DFT results

When rhombohedral FeBi₂YO₆ (space group R3) is calculated with PET-OMat-S (machine-learned potential), the incompressibility is 91 GPa.